Computed values

| Crystal | Symmetry | Method | Remark | net spin moment [μ_B/atom] |
|---|---|---|---|---|
| Na<sub>12</sub>Bi<sub>4</sub>O<sub>11</sub> | Cm | r²SCAN+rVV10 | - | 0.00 |
| Ni<sub>7</sub>O<sub>8</sub> | Cmmm | r²SCAN+U | - | 0.00 |
| Ag<sub>2</sub>HgSiTe<sub>4</sub> | Pc | r2SCAN | - | 0.00 |
| K<sub>4</sub>CaCu<sub>2</sub>O<sub>4</sub> | P4<sub>1</sub>2<sub>1</sub>2 | r²SCAN+U | - | 0.00 |
| tetragonal SiS2 | I-42d | HSE06+D3 | - | 0.00 |
| La<sub>3</sub>CuN<sub>3</sub> | P4/mmm | r2SCAN | - | 0.00 |
| LiZrPtIn | F-43m | r2SCAN | - | 0.00 |
| AgZn<sub>2</sub>InTe<sub>4</sub> | I-4 | r²SCAN+rVV10 | - | 0.00 |
| Pt<sub>2</sub>VO<sub>6</sub> | C2/m | r²SCAN+U | the magnetic order is undecided | 0.04 |
| RhSbO<sub>4</sub> | Cmmm | r2SCAN | - | 0.00 |
| LiZr<sub>3</sub>TaN<sub>6</sub> | C2 | PBEsol | - | 0.00 |
| Rb<sub>7</sub>Pd<sub>6</sub>Se<sub>12</sub>I | R3m | HSE06 | - | 0.00 |